## amorphous SiO2 with 4.1 OH/nm², reaction O-H* + Ru(EtCp)2 → O-Ru(EtCp)* + EtCpH (Ru(EtCp)2 = bis(ethylcyclopentadienyl)ruthenium) at a full inhibitor layer of butyltrihydroxysilane (bound by Si(nBu)(OH)3 + H* → SiC4H11O2* + H2O; 2.8 per nm²), 1.45 nm² cell, gas at 10 Pa
transition-state theory on optB88-vdW//r2SCAN+rVV10 results
remark: not checked against measurements; from a constrained structure, not a true saddle; one patch of a glass that a learned potential made; the slab has a lower form; with estimated vibrations
log10 of the surface reaction rate constant relative to the adsorbed state, k in s⁻¹, T = 250 °C: -17.6

## amorphous Al2O3 with 7.2 OH per nm², reaction MoCl5 → MoCl4* + Cl* at a full inhibitor layer of butanoic acid (bound by nPrCOOH + OH* → C4H7O2* + H2O; 4.5 per nm²), 1.11 nm² cell, gas at 10 Pa
transition-state theory on optB88-vdW//r2SCAN+rVV10 results
remark: not checked against measurements; from a constrained structure, not a true saddle; one patch of a glass that a learned potential made; the slab has a lower form; with estimated vibrations
log10 of the surface reaction rate constant relative to the adsorbed state, k in s⁻¹, T = 400 °C: -13.8

## amorphous HfO2 with 6.7 OH per nm², reaction O-[C3H7Cl2Si]* + HfCp(NMe2)3 → O-Hf(C5H5)(NMe2)2* + [C3H7Cl2Si]NMe2* (HfCp(NMe2)3 = (cyclopentadienyl)tris(dimethylamido)hafnium) at a full inhibitor layer of trichloro(propyl)silane (bound by Si(nPr)Cl3 + H* → SiC3H7Cl2* + HCl; 2.5 per nm²), less one molecule per cell,, 1.19 nm² cell, gas at 10 Pa
transition-state theory on optB88-vdW//r2SCAN+rVV10 results
remark: not checked against measurements; one patch of a glass that a learned potential made; with estimated vibrations
log10 of the surface reaction rate constant relative to the adsorbed state, k in s⁻¹, T = 250 °C: -13.4

## (0001) surface of β-Si3N4 with 6.0 OH and 6.0 NH groups per square nanometre, reaction O-[C3H9Si]* + Ru(EtCp)2 → O-Ru(EtCp)* + [C3H9Si]EtCp (Ru(EtCp)2 = bis(ethylcyclopentadienyl)ruthenium) at a full inhibitor layer of (dimethylamino)trimethylsilane (bound by SiMe3(NMe2) + H* → SiC3H9* + C2H7N; 2.0 per nm²), 1.50 nm² cell, gas at 10 Pa
transition-state theory on optB88-vdW//r2SCAN+rVV10 results
remark: not checked against measurements; from a constrained structure, not a true saddle; the slab has a lower form; with estimated vibrations
log10 of the surface reaction rate constant relative to the adsorbed state, k in s⁻¹, T = 250 °C: -37.0

## clean Ru(0001) surface, reaction Ru(chd)(CO)3 → C9H7O3Ru* + H* (by C-H scission; Ru(chd)(CO)3 = tricarbonyl(1,3-cyclohexadiene)ruthenium) at a full inhibitor layer of butanethiol (bound by BuSH → C4H9S* + ½ H2; 5.7 per nm²), 1.57 nm² cell, gas at 10 Pa
transition-state theory on optB88-vdW//r2SCAN+rVV10 results
remark: not checked against measurements; from a constrained structure, not a true saddle; with estimated vibrations
log10 of the surface reaction rate constant relative to the adsorbed state, k in s⁻¹, T = 250 °C: -46.7

## bare W(110), reaction AlMe3 → C3H8Al* + H* (by C-H scission; AlMe3 = trimethylaluminium) at a full inhibitor layer of acetic acid (bound by AcOH → C2H3O2* + ½ H2; 7.4 per nm²), 1.48 nm² cell, gas at 10 Pa
transition-state theory on optB88-vdW//r2SCAN+rVV10 results
remark: not checked against measurements; the inhibitors move aside, over an unknown barrier; with estimated vibrations
log10 of the surface reaction rate constant relative to the adsorbed state, k in s⁻¹, T = 250 °C: -23.8